When Sr2ZrTiO6 [P4mm] is calculated with MACE-MPA-0 (machine-learned potential), the cell volume per atom is 14 A^3/atom. When hexagonal AlNiZr [#189] (under biaxial strain of +2% in the (11-20) plane) is calculated with r²SCAN, the density of states within about 0.2 eV of the Fermi energy is 0.503 states/eV per atom. When monoclinic CoSb2 [P21/c] (+1.2% uniaxial strain along [100]) is calculated with GGA-PBEsol, the longest Co–X distance (X = first-shell neighbor) is 2.573 Å and the mean lateral strain ε_lat is -0.342 %. When tetragonal Ni2O5SrY [#123] is calculated with r²SCAN, the maximum spin magnetic moment on a single atom is 1.320 μ_B. When hexagonal C7Sn [#187] is calculated with PBE+D3, the calculated energy band gap is 0.0 eV. When trigonal ordered HfS0.5Se1.5 [#156] is calculated with PET-OMAD-S (machine-learned potential) (remark: doubtful: it includes the strain energy of another functional's geometry), the formation enthalpy is -1.4 eV/atom. We ran PET-MAD-S 1.6 (machine-learned potential) on tetragonal Cu2NiO3 [#131] (remark: without LO-TO splitting) and found that its ω_max(Γ) is 635 cm⁻¹. When rhombohedral AlBi2MnO6 [#146] is calculated with MACE-MPA-0 (machine-learned potential), the cell volume per atom is 12 A^3/atom. When beta-tin(IV) nitride is calculated with GGA-PBE (remark: doubtful: the gap is so narrow that the bands may be crossed or inverted), the calculated energy band gap is 0.1 eV. As measured, Sn3N4 (γ, spinel, Fd-3m) has a band gap of 1.55 eV. We ran GGA-PBEsol on cubic Cu2O (dicopper oxide) [#224] (under uniaxial strain of -1.5% in the [111] direction) and found that its lowest optical phonon frequency at Γ (imaginary shown as negative) is 60.04 cm⁻¹. We ran rev-vdW-DF2 on 2H-tungsten(IV) selenide and found that its lattice parameter a is 3.302 Å, its length of lattice vector c is 13.10 Å, its ρ is 9.178 g/cm^3 and its average distance from each atom to its closest neighbor is 2.546 Å. In the lab, it shows a = 3.282, c = 12.937 Å (2H) and a density of 9.2 g/cm³ (hexagonal, 298 K). When cubic GaMg3N [#221] is calculated with RPBE, the cell volume per atom is 16 A^3/atom. We ran r²SCAN+rVV10 on tetragonal CrLi2Se2 [#115] and found that its magnetization M is 0.8 μB/atom. We ran r²SCAN on orthorhombic AgAu7 [#47] (under uniaxial strain of -0.75% in the [001] direction) and found that its density of states at the Fermi energy is 0.267 states/eV per atom. When cubic Sn (elemental tin) [#225] is calculated with PBE+D3(BJ), the elastic stiffness coefficient c44 is 18.43 GPa. When trigonal S3SnZn [#156] (initial space group P3m1) is calculated with PBE+D3(BJ), the formation enthalpy is -0.5 eV/atom. We ran r²SCAN on tetragonal ordered Mg0.5Cd0.5Te [#123] (under uniaxial strain of -0.5% in the [001] direction) and found that its cell volume per atom is 27 A^3/atom. When trigonal ordered Ga0.5Al0.5As [#156] (-2.4% (0001) biaxial strain, out-of-plane dimension fixed) is calculated with PBE+D3(BJ), the strain energy Es is 15.71 meV per atom and the average of the two in-plane principal stresses (tension taken as positive) is -4.742 GPa. We ran HSE on tetragonal AlHf2KO6 [#123] and found that its calculated energy band gap is 1.3 eV. We ran rev-vdW-DF2 on monoclinic ordered W0.5Mo0.5S0.75Te1.25 [#6] (under biaxial strain of -1.2% in the (001) plane) and found that its longest Te–X distance (X = first-shell neighbor) is 2.743 Å and its out-of-plane strain normal to (001) is 0.592 %. We ran r²SCAN on SrCuSb [P63/mmc] (+1% biaxial strain in the (0001) plane) and found that its cell volume per atom is 27 A^3/atom. When tetragonal CuLi2MoNaSe4 [#111] is calculated with GGA-PBE (remark: not the ground state), the cell volume per atom is 26 A^3/atom. We ran GGA-PBEsol on tetragonal ordered InSb0.25As0.5P0.25 [#111] and found that its ρ is 5.446 g/cm^3, its average distance from each atom to its closest neighbor is 2.626 Å, its lattice parameter a is 6.153 Å, its length of lattice vector c is 6.136 Å and its mean bond length between the In site and its 4 nearest neighbours is 2.663 Å. When monoclinic ordered PbSnS1.5Se0.5 [#8] is calculated with GGA-PBEsol, the lattice parameter a is 13.76 Å, the unit-cell edge length b is 4.147 Å, the length of lattice vector c is 7.178 Å, the ρ is 6.807 g/cm^3, the average distance from each atom to its closest neighbor is 2.903 Å and the lattice parameter β (conventional cell) is 99.97 deg. When tetragonal ordered SrHf0.5Ti0.5O3 [#123] (under uniaxial strain of +1% in the [100] direction) is calculated with PBE+U, the electron effective mass is 0.65 m0. We ran GGA-PBE on orthorhombic GePd2Pt4Si2 [#71] and found that its cell volume per atom is 16 A^3/atom. We ran r²SCAN on tetragonal Bi2Th [#129] (under 4 GPa pressure) (remark: without LO-TO splitting) and found that its ω_max(Γ) is 124 cm⁻¹. We ran GGA-PBEsol on rhombohedral HgPbSeTe [#160] and found that its formation enthalpy is -0.2 eV/atom. We ran GGA-PBE on cubic CRu3Zr [#221] and found that its lattice parameter a is 4.090 Å, its ρ is 9.864 g/cm^3, its average distance from each atom to its closest neighbor is 2.214 Å, its minimum first-shell distance around Zr is 2.892 Å and its longest Zr–X distance (X = first-shell neighbor) is 2.892 Å. When tetragonal Ga3P2Sb [#119] (under biaxial strain of -1.5% in the (110) plane) is calculated with GGA-PBE, the strain energy Es is 3.802 meV per atom and the average of the two in-plane principal stresses (tension taken as positive) is -1.738 GPa. We ran GW (G0W0 from PBE) on hexagonal ordered Ge0.5Si0.5C [#186] and found that its calculated minimum direct band gap is 4.495 eV. When a freestanding sheet of GeSe (germanium monoselenide) is calculated with GGA-PBEsol, the lowest optical phonon frequency at Γ (imaginary shown as negative) is 70.64 cm⁻¹.